Calculated properties

Crystal; Space group; Functional; Result
YBiO4; No. 15; DFT-r2SCAN; "conduction-band density-of-states effective mass 0.38 mₑ; CB effective density of states at room temperature 5.8e+18 cm^-3; gap to the next-higher conduction band 1.31 eV; effective mass of a hole (m*_h) 3.6 mₑ; m*_DOS,h 3.6 mₑ; valence-band effective DOS at room temperature 1.7e+20 cm^-3"
WPO5; No. 19; r²SCAN+U; "conduction-band density-of-states effective mass 5.3 mₑ; CB effective density of states at room temperature 3e+20 cm^-3; energy separation to the next conduction band of the same spin 0.00 eV; energy separation to the opposite-spin conduction band minimum 0.18 eV; effective mass of a hole (m*_h) 1.6 mₑ; m*_DOS,h 2.9 mₑ"
YFeCrO5; No. 14; r²SCAN+U; "conduction-band density-of-states effective mass 2.2 mₑ; CB effective density of states at room temperature 8.2e+19 cm^-3; energy separation to the next conduction band of the same spin 0.09 eV; energy separation to the opposite-spin conduction band minimum 1.66 eV; effective mass of a hole (m*_h) 1.4 mₑ; m*_DOS,h 1.1 mₑ"
Ca4ZrTi3Si4O20; No. 2; DFT-r2SCAN; "conduction-band density-of-states effective mass 4.8 mₑ; CB effective density of states at room temperature 2.7e+20 cm^-3; gap to the next-higher conduction band 0.06 eV; effective mass of a hole (m*_h) 4.2 mₑ; m*_DOS,h 5.9 mₑ; valence-band effective DOS at room temperature 3.6e+20 cm^-3"
TlCuMnSe2; No. 119; DFT-r2SCAN; "conduction-band density-of-states effective mass 0.43 mₑ; CB effective density of states at room temperature 7.1e+18 cm^-3; energy separation to the next conduction band of the same spin 0.11 eV; effective mass of a hole (m*_h) 1.0 mₑ; m*_DOS,h 2.4 mₑ; valence-band effective DOS at room temperature 9.5e+19 cm^-3"
LiSiBO4; No. 82; DFT-r2SCAN; "conduction-band density-of-states effective mass 0.57 mₑ; CB effective density of states at room temperature 1.1e+19 cm^-3; gap to the next-higher conduction band 1.50 eV; effective mass of a hole (m*_h) 3.0 mₑ; m*_DOS,h 7.8 mₑ; valence-band effective DOS at room temperature 5.5e+20 cm^-3"
Ti3Pd4Sb4; No. 121; DFT-r2SCAN; "conduction-band density-of-states effective mass 3.6 mₑ; CB effective density of states at room temperature 1.7e+20 cm^-3; gap to the next-higher conduction band 0.00 eV; effective mass of a hole (m*_h) 0.94 mₑ; m*_DOS,h 2.8 mₑ; valence-band effective DOS at room temperature 1.2e+20 cm^-3"
NaPuSnBr6; No. 163; r²SCAN+rVV10; "conduction-band density-of-states effective mass 9.6 mₑ; CB effective density of states at room temperature 7.5e+20 cm^-3; energy separation to the next conduction band of the same spin 0.00 eV; energy separation to the opposite-spin conduction band minimum 1.55 eV; m*_DOS,h 24 mₑ; valence-band effective DOS at room temperature 2.9e+21 cm^-3"
RbAgPuCl5; No. 15; r²SCAN+rVV10; "conduction-band density-of-states effective mass 13 mₑ; CB effective density of states at room temperature 1.2e+21 cm^-3; energy separation to the next conduction band of the same spin 0.00 eV; energy separation to the opposite-spin conduction band minimum 1.60 eV; m*_DOS,h 24 mₑ; valence-band effective DOS at room temperature 2.9e+21 cm^-3"
melilite-type Eu2Be2SiO7; -; DFT-r2SCAN; "conduction-band density-of-states effective mass 5.7 mₑ; CB effective density of states at room temperature 3.5e+20 cm^-3; energy separation to the next conduction band of the same spin 0.00 eV; energy separation to the opposite-spin conduction band minimum 3.92 eV; effective mass of a hole (m*_h) 3.3 mₑ; m*_DOS,h 1.9 mₑ"
CsPuHCl6; No. 1; r²SCAN+rVV10; "conduction-band density-of-states effective mass 18 mₑ; CB effective density of states at room temperature 2e+21 cm^-3; energy separation to the next conduction band of the same spin 0.26 eV; energy separation to the opposite-spin conduction band minimum 1.01 eV; effective mass of a hole (m*_h) 11 mₑ; m*_DOS,h 6.4 mₑ"
Sr2CdWO6; No. 14; DFT-r2SCAN; "conduction-band density-of-states effective mass 2.1 mₑ; CB effective density of states at room temperature 7.6e+19 cm^-3; gap to the next-higher conduction band 0.04 eV; effective mass of a hole (m*_h) 2.8 mₑ; m*_DOS,h 5.0 mₑ; valence-band effective DOS at room temperature 2.8e+20 cm^-3"
CuMg2GaSe4; No. 121; DFT-r2SCAN; "conduction-band density-of-states effective mass 0.17 mₑ; CB effective density of states at room temperature 1.8e+18 cm^-3; gap to the next-higher conduction band 1.08 eV; effective mass of a hole (m*_h) 1.8 mₑ; m*_DOS,h 2.1 mₑ; valence-band effective DOS at room temperature 7.8e+19 cm^-3"
beta-Ca3Al2N4; -; DFT-r2SCAN; "conduction-band density-of-states effective mass 1.5 mₑ; CB effective density of states at room temperature 4.4e+19 cm^-3; gap to the next-higher conduction band 0.29 eV; effective mass of a hole (m*_h) 1.1 mₑ; m*_DOS,h 1.8 mₑ; valence-band effective DOS at room temperature 6.2e+19 cm^-3"
CoTaNbO6; P42nm; r²SCAN+U; "conduction-band density-of-states effective mass 4.9 mₑ; CB effective density of states at room temperature 2.7e+20 cm^-3; energy separation to the next conduction band of the same spin 0.01 eV; effective mass of a hole (m*_h) 5.4 mₑ; m*_DOS,h 6.6 mₑ; valence-band effective DOS at room temperature 4.3e+20 cm^-3"
Sr3BiP; No. 62; r²SCAN+rVV10; "conduction-band density-of-states effective mass 0.16 mₑ; CB effective density of states at room temperature 1.6e+18 cm^-3; gap to the next-higher conduction band 0.44 eV; effective mass of a hole (m*_h) 1.0 mₑ; m*_DOS,h 1.1 mₑ; valence-band effective DOS at room temperature 2.7e+19 cm^-3"
C14H18N2Ni2O14; No. 2; r²SCAN+U+rVV10; "conduction-band density-of-states effective mass 16 mₑ; CB effective density of states at room temperature 1.6e+21 cm^-3; energy separation to the next conduction band of the same spin 0.45 eV; effective mass of a hole (m*_h) 15 mₑ; in-plane effective mass of holes 13 mₑ; m*_DOS,h 7.8 mₑ"
FrPaO3; No. 221; DFT-r2SCAN; "conduction-band density-of-states effective mass 15 mₑ; CB effective density of states at room temperature 1.5e+21 cm^-3; gap to the next-higher conduction band 0.11 eV; effective mass of a hole (m*_h) 0.98 mₑ; m*_DOS,h 2.0 mₑ; valence-band effective DOS at room temperature 6.9e+19 cm^-3"
C11H21NO7; No. 4; r²SCAN+rVV10; "conduction-band density-of-states effective mass 9.9 mₑ; CB effective density of states at room temperature 7.8e+20 cm^-3; gap to the next-higher conduction band 0.00 eV; effective mass of a hole (m*_h) 20 mₑ; m*_DOS,h 12 mₑ; valence-band effective DOS at room temperature 1.1e+21 cm^-3"
Sr3ZrTi2O9; No. 164; DFT-r2SCAN; "conduction-band density-of-states effective mass 2.4 mₑ; CB effective density of states at room temperature 9.1e+19 cm^-3; gap to the next-higher conduction band 0.00 eV; effective mass of a hole (m*_h) 1.9 mₑ; m*_DOS,h 4.9 mₑ; valence-band effective DOS at room temperature 2.8e+20 cm^-3"
SrScCmO4; Cmc21; DFT-r2SCAN; "conduction-band density-of-states effective mass 0.91 mₑ; CB effective density of states at room temperature 2.2e+19 cm^-3; energy separation to the next conduction band of the same spin 0.03 eV; effective mass of a hole (m*_h) 11 mₑ; m*_DOS,h 7.4 mₑ; valence-band effective DOS at room temperature 5e+20 cm^-3"
CsHoSiS4; P212121; r²SCAN+rVV10; "conduction-band density-of-states effective mass 2.9 mₑ; CB effective density of states at room temperature 1.2e+20 cm^-3; gap to the next-higher conduction band 0.00 eV; effective mass of a hole (m*_h) 2.2 mₑ; m*_DOS,h 4.9 mₑ; valence-band effective DOS at room temperature 2.7e+20 cm^-3"
Ra2NF; No. 166; r²SCAN+rVV10; "conduction-band density-of-states effective mass 1.2 mₑ; CB effective density of states at room temperature 3.4e+19 cm^-3; gap to the next-higher conduction band 2.39 eV; effective mass of a hole (m*_h) 4.0 mₑ; m*_DOS,h 12 mₑ; valence-band effective DOS at room temperature 1.1e+21 cm^-3"
FrPmSe2; No. 166; r²SCAN+rVV10; "conduction-band density-of-states effective mass 1.2 mₑ; CB effective density of states at room temperature 3.2e+19 cm^-3; gap to the next-higher conduction band 2.05 eV; effective mass of a hole (m*_h) 0.84 mₑ; m*_DOS,h 1.7 mₑ; valence-band effective DOS at room temperature 5.6e+19 cm^-3"